Calculated properties

formula & symmetry & system & method & remark & result \\
\hline
Be4HgTe5 & P-4m2 & H interstitial & r2SCAN+rVV10, against HSE06's band edges & - & donor energy level below the bottom of the conduction band 1.29 eV; acceptor ionization energy 0.31 eV; min(E_T − E_V, E_C − E_T) for the deepest defect level 0.31 eV; formation energy of H_i⁺ at the VBM 1.27 eV \\
antifluorite K2O & - & N dopant on an O site & r2SCAN, against HSE06's band edges & - & donor energy level below the bottom of the conduction band 2.35 eV; acceptor ionization energy 2.78 eV; min(E_T − E_V, E_C − E_T) for the deepest defect level 0.80 eV \\
DyTlS2 & R-3m & H interstitial & r2SCAN+rVV10, against HSE06's band edges & 4f levels left out & donor energy level below the bottom of the conduction band 1.21 eV; acceptor ionization energy 0.83 eV; min(E_T − E_V, E_C − E_T) for the deepest defect level 0.83 eV \\
Ga3O4F & Pnnm & H interstitial & r2SCAN, against HSE06's band edges & - & donor energy level below the bottom of the conduction band 0.52 eV; acceptor ionization energy 4.29 eV; min(E_T − E_V, E_C − E_T) for the deepest defect level 0.52 eV; H⁺ interstitial formation energy at the top of the valence band (chemical potential from H2 gas) -2.56 eV \\
SnAl2MgN4 & Pc & Ni dopant on a Sn site & r2SCAN, against HSE06's band edges & - & donor energy level below the bottom of the conduction band 2.62 eV; acceptor ionization energy 1.38 eV; depth of the deepest Ni level 1.38 eV \\
Ga2BeO4 & R-3 & N dopant on an O site & r2SCAN, against HSE06's band edges & - & donor energy level below the bottom of the conduction band 4.33 eV; acceptor ionization energy 2.96 eV; depth of the deepest N level 2.04 eV \\
CaLiAs & P-62m & H interstitial & r2SCAN+rVV10, against HSE06's band edges & - & donor energy level below the bottom of the conduction band 1.33 eV; acceptor ionization energy 0.64 eV; min(E_T − E_V, E_C − E_T) for the deepest defect level 0.64 eV; formation energy of H_i⁺ at the VBM 0.92 eV \\
ScBiO3 & C2/c & Na interstitial & r2SCAN, against HSE06's band edges & - & donor energy level below the bottom of the conduction band 0.53 eV; acceptor ionization energy 3.36 eV; min(E_T − E_V, E_C − E_T) for the deepest defect level 0.53 eV \\
ZnCa2As2 & Cmc21 & H interstitial & r2SCAN+rVV10, against HSE06's band edges & - & donor energy level below the bottom of the conduction band 0.97 eV; acceptor ionization energy 0.57 eV; min(E_T − E_V, E_C − E_T) for the deepest defect level 0.57 eV; formation energy of H_i⁺ at the VBM 0.92 eV \\
NiGe64 & R-3m & H interstitial & r2SCAN, against HSE06's band edges & - & donor energy level below the bottom of the conduction band 0.37 eV; min(E_T − E_V, E_C − E_T) for the deepest defect level 0.11 eV; acceptor ionization energy 0.11 eV; formation energy of H_i⁺ at the VBM 1.67 eV \\
Be3Si3B2As8 & P-4 & H interstitial & r2SCAN+rVV10, against HSE06's band edges & - & donor energy level below the bottom of the conduction band 1.12 eV; acceptor ionization energy 0.36 eV; min(E_T − E_V, E_C − E_T) for the deepest defect level 0.36 eV; formation energy of H_i⁺ at the VBM 1.75 eV \\
InI & Pnma & H interstitial & r2SCAN, against HSE06's band edges & relaxed again to a volume 10% larger than its try's & donor energy level below the bottom of the conduction band 0.61 eV; acceptor ionization energy 1.24 eV; min(E_T − E_V, E_C − E_T) for the deepest defect level 0.61 eV; formation energy of H_i⁺ at the VBM 0.56 eV \\
As4S6 & Fd-3m & P on S's site & r2SCAN+rVV10, against HSE06's band edges & - & donor energy level below the bottom of the conduction band 1.31 eV; E_A − E_V of the dopant 1.89 eV; min(E_T − E_V, E_C − E_T) for the deepest defect level 1.31 eV \\
LiZnAlSb2 & P-4m2 & interstitial H & r2SCAN, against HSE06's band edges & - & donor energy level below the bottom of the conduction band 0.88 eV; acceptor ionization energy 0.37 eV; min(E_T − E_V, E_C − E_T) for the deepest defect level 0.37 eV; formation energy of H_i⁺ at the VBM 1.33 eV \\
MgCa2O3 & P-3m1 & Ag interstitial & r2SCAN, against HSE06's band edges & - & donor energy level below the bottom of the conduction band 1.10 eV; min(E_T − E_V, E_C − E_T) for the deepest defect level 1.10 eV \\
T2-Al2MgC2 & P-3m1 & vacant C site & r2SCAN+rVV10, against HSE06's band edges & - & donor energy level below the bottom of the conduction band 0.63 eV; acceptor ionization energy 2.16 eV; min(E_T − E_V, E_C − E_T) for the deepest defect level 0.79 eV \\
ordered inverse spinel Ga2MgO4 & P4122 & H interstitial & r2SCAN, against HSE06's band edges & - & donor energy level below the bottom of the conduction band 0.46 eV; acceptor ionization energy 4.29 eV; min(E_T − E_V, E_C − E_T) for the deepest defect level 0.46 eV; H⁺ interstitial formation energy at the top of the valence band (chemical potential from H2 gas) -1.64 eV \\
Al6Ga5SbAs10 & Imm2 & H interstitial & r2SCAN, against HSE06's band edges & - & donor energy level below the bottom of the conduction band 1.07 eV; acceptor ionization energy 0.23 eV; min(E_T − E_V, E_C − E_T) for the deepest defect level 0.23 eV; formation energy of H_i⁺ at the VBM 1.74 eV \\
AlMgAgS3 & C2221 & P dopant on a S site & r2SCAN, against HSE06's band edges & - & donor energy level below the bottom of the conduction band 2.29 eV; E_A − E_V of the dopant 1.57 eV; min(E_T − E_V, E_C − E_T) for the deepest defect level 1.23 eV \\
Ag2GeS3 & Cmc21 & H interstitial & r2SCAN, against HSE06's band edges & - & donor energy level below the bottom of the conduction band 0.30 eV; acceptor ionization energy 1.33 eV; min(E_T − E_V, E_C − E_T) for the deepest defect level 0.30 eV; formation energy of H_i⁺ at the VBM 0.26 eV \\
LiInO2 & R-3m & interstitial H & a hydrogen-like model (on r2SCAN's band mass) & a hydrogen-like estimate & donor energy level below the bottom of the conduction band 0.01 eV; min(E_T − E_V, E_C − E_T) for the deepest defect level 0.01 eV \\
ErBO3 & R-3c & H interstitial & r2SCAN, against HSE06's band edges & 4f levels left out & donor energy level below the bottom of the conduction band 3.18 eV; acceptor ionization energy 3.88 eV; min(E_T − E_V, E_C − E_T) for the deepest defect level 3.18 eV; H⁺ interstitial formation energy at the top of the valence band (chemical potential from H2 gas) -1.76 eV \\
BeMgSe2 & Pna21 & As dopant on a Se site & r2SCAN, against HSE06's band edges & - & donor energy level below the bottom of the conduction band 3.29 eV; acceptor ionization energy 1.29 eV; min(E_T − E_V, E_C − E_T) for the deepest defect level 1.29 eV; photon energy at the acceptor emission maximum 2.31 eV; classical capture barrier height in the configuration coordinate diagram 2.62 eV \\
GaBeAgTe3 & Cc & H interstitial & r2SCAN+rVV10, against HSE06's band edges & - & donor energy level below the bottom of the conduction band 1.05 eV; acceptor ionization energy 0.30 eV; min(E_T − E_V, E_C − E_T) for the deepest defect level 0.30 eV; formation energy of H_i⁺ at the VBM 1.41 eV \\